4H-silicon carbide, As_Si–F_C complex, 4H polytype, charge +1, spin 1/2, on the hexagonal site of Si and the quasi-cubic site of C, about C1 symmetry, nucleus: C with 3 Si at 1.87 to 1.89 Å and 1 As at 2.00 Å, 4.96 Å from the atom with the most spin; DD-PBE0 on HSE06 geometries; isotropic ¹³C hyperfine coupling a 40.6 MHz; axial ¹³C hyperfine coupling b (A∥ = a + 2b) 4.47 MHz; net spin on the atom (in its Voronoi cell) 0.051 electrons
GaN(10-10), with one F on each top Ga and one H on each top N, C atom (in C8H25HfN4; bonded to 3 H and N; one of 8 alike) of reacted Hf(NMe2)4 (turned into C8H25HfN4 (with H from the slab, on F)), surface coverage 1.01 nm⁻²; r²SCAN ΔSCF on r²SCAN+rVV10 geometries (remark: its lab check passed, but had no case like this; other products may be lower); core-level C 1s binding energy (from the vacuum level of the adsorbate-free surface, calibrated to one measured line) 291.34 eV
Ge dissolved interstitially in a-Si:H with 10% H, charge 0 e, most stable site in each amorphous cell, cell-averaged; HSE06 on r²SCAN geometries (remark: not checked against measurements; a learned potential made the glass); solution energy (against a free Ge atom) -4.01 eV
In-site-doped InSb (F-43m) with 9.0×10²⁰ Cd atoms per cm³ (6.25% of that sublattice), periodic doping, neutral charge state, lattice vectors held at pristine r2SCAN+rVV10 values, SOC off; LAK on r²SCAN geometries (remark: not checked against measurements); Fermi level below the valence band edge (undoped host with as many holes in jellium) 0.303 eV
hexagonal tantalum disilicide (P6222, No. 180), P_i defect, most favorable position, P surrounded by 4 Si and 4 Ta atoms, with respect to P in gaseous P2; r²SCAN+rVV10 on rescaled r²SCAN geometries (remark: not checked against measurements); solution energy (without zero-point energy) 2.99 eV; solution energy (with zero-point energy from r2SCAN) 3.03 eV
(2×2)-O/Ru(0001), 0.25 ML in hcp hollow sites, band of the C-H stretch of CH3 bonded to N (the 3rd highest in wavenumber of 4 such; one mode per cell) at the reacting site after the step Hf(NMe2)4 → Hf(NMe2)3* + NMe2*, cell covering 1.0 square nanometres; rev-vdW-DF2 (remark: such values missed their lab check in r2SCAN+rVV10; the product may have lower forms); harmonic wavenumber 2755 cm-1
Cu (Fm-3m), cleavage through a sheet of Pd on Cu sites in the (100) plane, 3.92 Pd per nm² or 1 per 4 primitive cells of the plane, neutral cell, cut between atomic planes 1.79 Å apart; RPBE on rescaled r²SCAN geometries (remark: not checked against measurements); relaxed work of separation (both faces together) 2.47 J/m²
CH3CH2I on Cp-precovered Mo(110) (2.3 Cp/nm²), 1.75 nm² of surface per periodic cell; rev-vdW-DF2 (remark: this method missed its lab check on clean surfaces; the clean surface's cell may differ in width); change in adsorption energy from the clean surface (positive if weaker) 0.09 eV
the gas-phase ligand exchange MoO2F2 + BCl3 → MoO2ClF + BCl2F; transition-state theory with Eckart tunneling on PBE0-D3(BJ)//ωB97X-D3(BJ) (remark: not checked against measurements); log10 of the rate constant in cm³ molecule⁻¹ s⁻¹ (100 °C, high-pressure limit) -17.0; log10 of the rate constant in cm³ molecule⁻¹ s⁻¹ (200 °C, high-pressure limit) -16.4; log10 of the rate constant in cm³ molecule⁻¹ s⁻¹ (300 °C, high-pressure limit) -16.1; log10 of the rate constant in cm³ molecule⁻¹ s⁻¹ (400 °C, high-pressure limit) -15.8
β-Si3N4(0001) with 6.0 F and 6.0 NH per nm², band of the Si-F stretch of F bonded to Si (mixed with the antisymmetric Si-N stretch of NH bonded to two Si; motion of the slab's own bonds; 9 modes per cell), 1.5 nm² cell; DFT (PBEsol); mean length of the stretching bonds 1.608 Å
SiO2(101) (α-cristobalite, 4.9 single silanols/nm²), band of the rock of CH3 bonded to N (the highest in wavenumber of 3 such; 3 modes per cell) at the reacting site after the step O-SiMe3* + Sn(NMe2)4 → O-Sn(NMe2)3* + SiMe3(NMe2) (earlier: SiMe3(NMe2) binds at O-H and loses NMe2 as HNMe2), cell covering 1.6 square nanometres; r²SCAN+rVV10 (remark: not checked against measurements; the product may have lower forms); infrared intensity (per cell, field normal to the surface) 5.6 km/mol
the reaction IrCl(CO)3* → IrCl(CO)2* + CO* on Ir(111) precovered with 7.8 O per nm², 1.03 nm² cell; rev-vdW-DF2 (remark: this method missed its lab check on clean surfaces' barriers; the layer rearranges into a higher form than its reference, and a lower one may exist); activation barrier from the adsorbed reactant 0.38 eV; energy of the transition state relative to the gas-phase reactant -1.58 eV; energy of the transition state less that on the clean surface, both relative to the gas 1.73 eV
unsupported (100) nanosheet comprising 6 cationic layers of orthorhombic Pca21-ZrO2, polar axis along c, 1×2 cell, no passivation, 2 Zr replaced by In with 1 vacant O site(s) per 51 Å² cell, dopants in the middle layers; r²SCAN+rVV10 (remark: not checked against measurements; the doped film is only metastable; includes a rearrangement of a face); solution energy (taking up bixbyite In2O3 and giving off monoclinic ZrO2) 0.850 eV per In; magnitude of the change on doping in the vacuum-level step 0.25 eV
NbN (P-6m2), dissolved Ti, rich limits set by the pure elements or spontaneous vacancies, ignoring other compounds; DFT (r2SCAN) (remark: this method missed its lab check); equilibrium activation energy of diffusion by Nb vacancies, from its most stable site (Nb-rich) 6.44 eV; equilibrium activation energy of diffusion by Nb vacancies, from its most stable site (N-rich) 3.78 eV
(0001) surface of α-Al2O3, hydroxylated with 15.3 bridging OH per nm², reaction O-H* + Zr(OMe)4 → O-Zr(OMe)3* + MeOH (first ligand exchange), calculated in a cell of 1.37 square nanometers; transition-state theory on HSE06-D3(BJ)//r²SCAN+rVV10 (remark: r2SCAN+rVV10 missed its lab check on barriers; the products lie above the transition state); log10 of the rate constant of crossing the barrier in s⁻¹ (from the adsorbed state, 100 °C) 9.7; log10 of the rate constant of crossing the barrier in s⁻¹ (from the adsorbed state, 200 °C) 10.4; log10 of the rate constant of crossing the barrier in s⁻¹ (from the adsorbed state, 300 °C) 10.9; log10 of the rate constant of crossing the barrier in s⁻¹ (from the adsorbed state, 400 °C) 11.2
amorphous Ga-Zn oxide (Ga:Zn = 5:1), Ga atom (bonded to 4 O; 3.60 Å from the defect) at interstitial H (charge -1; as a hydroxyl; nearest metals Ga at 2.4 Å, Ga at 2.5 Å, Ga at 2.6 Å, Ga at 2.6 Å and Ga at 2.9 Å); DFT (r2SCAN) (remark: not checked against measurements; a learned potential made the glass; metals trap two of the electrons; includes a lasting rearrangement of the glass; without the cell's charged background, about 0.2 eV higher per unit of positive charge; with the core hole its sign may differ); initial-state Ga 1s binding-energy shift (relative to its element's mean in the defect-free film) 0.06 eV; initial-state Ga 1s binding-energy shift (relative to the same atom without the defect) 0.12 eV
in-plane diffusion of O in the Σ3 (112)/[1-10] symmetric tilt GB of BCC Nb; DFT (r2SCAN) (remark: this method missed its lab check); activation energy including any defect formation (along [1-10]) 1.54 eV; activation energy including any defect formation (along [11-1]) 1.49 eV; activation energy in the easiest direction minus the bulk's 0.39 eV; activation energy in the easiest direction minus the bulk's, plus the segregation energy 0.16 eV
SiH2CH3 adsorbed on Si-terminated MnP-type RhSi(011) (axes b < a < c) precovered with 8.8 CH3 per nm², 1.58 nm² of surface per periodic cell; rev-vdW-DF2 (remark: this method missed its lab check on clean surfaces; the layer rearranges into a lower form than its reference; the search may have missed a lower arrangement of the layer); formation energy (against CH4(g), SiH4(g) and H2(g)) -0.11 eV; change in adsorption energy from the clean surface (positive if weaker) 0.92 eV
CH3CH2I* dissociation to CH2CH2I* and H* on the Rh(111) surface at a Cp precoverage of 1.9 nm⁻², 1.57 nm² of surface per periodic cell; optB88-vdW//rev-vdW-DF2 (remark: not checked against measurements; an adsorbed state may be short-lived); reaction energy (each species adsorbed separately) 0.16 eV
amorphous Ga-Zn oxide (Ga:Zn = 1:1), Zn atom (with a share of the trapped electrons; neighbours O at 1.92, 1.99 and 2.00 Å; nearest metal Zn at 2.55 Å; 1.64 Å from the defect) at an O vacancy (charge 0; the missing O was bonded to 1 Ga and 3 Zn; nearest metals Zn at 1.6 Å, Zn at 1.6 Å, Zn at 1.9 Å, Ga at 2.2 Å and Ga at 3.2 Å); HSE06 ΔSCF on r²SCAN geometries (remark: not checked against measurements; a learned potential made the glass); core-level Zn 2p binding-energy shift (relative to its element's mean in the defect-free film) 0.03 eV
gas-phase dissociation MgCpPh⁻ → MgPh + Cp⁻; ωB97M-V//ωB97X-D3(BJ) (remark: not checked against measurements); dissociation energy at 0 K 1.87 eV
reaction MoF5(g) + 17/8 Si2H6(g) → MoSi2(s) + 1/4 SiF4(g) + 2 SiF2(g) + 51/8 H2(g); r²SCAN+rVV10//rev-vdW-DF2 (remark: this method missed its lab check, putting depositions too far uphill); electronic reaction energy -4.35 eV; reaction free energy with each gas at 1 bar (200 °C) -7.42 eV; reaction free energy with each gas at 1 bar (300 °C) -7.99 eV; reaction free energy with each gas at 1 bar (400 °C) -8.57 eV
ferroelectric Pca2_1 HfO2(001) film sandwiched between Ti-terminated TiN(111) electrodes under short-circuit conditions, 8 cation planes thick, rock-salt TiN strained to fit the film, abrupt single-domain model, polarization counted from cubic fluorite, with 1/2 O removed and 1/2 F added for each outermost cation at its top interface, polarized toward the top interface, at the interface that the polarization points away from; r²SCAN+rVV10 (remark: not checked against measurements); distance from the film's outermost cations to the electrode's first plane 2.77 Å; buckling of the electrode's first plane 0.17 Å; Bader charge of the nearer half of the electrode 6.35 e/nm²; mean Bader charge of the film's outermost O -1.40 e; greatest height of the film's O beyond its outermost cations 1.66 Å
baddeleyite-type hafnium oxide, F_O–In_Hf complex, at the O site with 3 Hf neighbors (average distance 2.08 Å), spin moment 1 μB in the +1 charge state and 0 μB in the 0 charge state; DD-r²SCAN (remark: the host also self-traps holes; such values missed their lab check); vertical photoionization energy (hole release from charge +1) 2.18 eV
HF2⁻ attack on a Ti(OH)3-OTi(OH)3 cluster representing TiO2 with Ti–O bond rupture in aqueous medium, extra explicit waters: 6, etchant: 1 M, path: new group binds to the metal first; LC-ωPBE-D3(BJ)/SMD//B3LYP-D4 (remark: this method missed its lab check; a lower path may exist; the metal has fewer neighbors than in many solids, so may react far more easily than its film; the metal may hold too few waters; ωB97M-V's barriers on metals are below measured ones; forms with a further bridge, which can be much lower, were left out); Gibbs energy barrier at 25 °C (largest rise from the reactants or any minimum reached first) 29.0 kJ/mol; log10 of the Eyring rate per bond in s⁻¹ (25 °C, 1 mol/L of etchant) 7.7
Al(acac)I2/NiAl(100) (Al-terminated), acac: acetylacetonate; rev-vdW-DF2 (remark: this method missed its lab check on binding energies); harmonic free energy of adsorption at 10 Pa (200 °C) -2.24 eV; harmonic free energy of adsorption at 10 Pa (300 °C) -1.93 eV; harmonic free energy of adsorption at 10 Pa (400 °C) -1.62 eV
CH3NCH(ads) → CH2NCH(ads) + H(ads) on the Pt(111) surface; rev-vdW-DF2 (remark: this method missed its lab check); activation barrier from the adsorbed reactant 0.85 eV
amorphous In-Ga oxide (In:Ga = 1:2), O atom (bonded to 2 In and 1 Ga; 3.54 Å from the defect) at interstitial H (charge +1; as a hydroxyl; nearest metals Ga at 2.3 Å, Ga at 2.7 Å, In at 2.7 Å, Ga at 2.8 Å and Ga at 2.9 Å); HSE06 on r²SCAN geometries (remark: such values missed their lab check; a learned potential made the glass; includes a lasting rearrangement of the glass); quadrupole coupling C_Q of ¹⁷O 5.83 MHz
HfZrO4 (Pc), Al on Hf's site next to Ti on Hf's site, polar orthorhombic phase, Hf and Zr in alternate (001) planes, charge -2, spin 1/2, about C1 symmetry, nucleus: Zr with 7 O at 2.05 to 2.24 Å, 3.39 Å from the atom with the most spin; hybrid DFT (HSE06) (remark: hardly checked against measurements for such a metal; the isotropic part is numerically unsure by about 3 MHz; the isotropic part lacks core polarization); principal ⁹¹Zr hyperfine value (smallest in size) -7.73 MHz; principal ⁹¹Zr hyperfine value (middle in size) -8.59 MHz; principal ⁹¹Zr hyperfine value (largest in size) -8.88 MHz
P substituting for Si at the (211) twin boundary in C11b WSi2, substituting on the most compressed Si site, one solute atom per 0.85 nm²; DFT (r2SCAN) (remark: not checked against measurements); segregation energy from a substitutional site in bulk WSi2 (negative if bound) -0.45 eV
In-Ga-Zn oxide (amorphous, 1:3:6 metal atomic ratio), Ga atom (neighbours O at 1.87, 1.89, 1.93, 1.99 and 2.01 Å; nearest metal Zn at 2.80 Å; 3.84 Å from the defect) at an O vacancy holding one H (charge 0; as H on metal; the missing O was bonded to 2 Ga and 1 Zn; nearest metals Ga at 1.7 Å, Zn at 2.0 Å, Ga at 2.3 Å, Zn at 3.2 Å and Ga at 3.3 Å); LAK on r²SCAN geometries (remark: not checked against measurements; a learned potential made the glass; the isotropic part lacks core polarization; this form is never the stable one in HSE06); isotropic ⁶⁹Ga hyperfine coupling 67.3 MHz; principal ⁶⁹Ga hyperfine value (smallest in size) 63.6 MHz; principal ⁶⁹Ga hyperfine value (middle in size) 63.9 MHz; principal ⁶⁹Ga hyperfine value (largest in size) 74.3 MHz
TaCl5 on fluorinated cubic bixbyite In2O3(111) with F_br at 3.4 nm⁻², coverage 0.56 × 10¹⁴ cm⁻², molecular state; r²SCAN+rVV10 (remark: a bond of the surface opens); net Bader charge on the adsorbate -0.08 e; vacuum level shift on adsorption 0.42 eV